DFT results

Li2H2OS in Pm; PBEsol; mean distance from the Li site to its first shell of neighbours 2.508 Å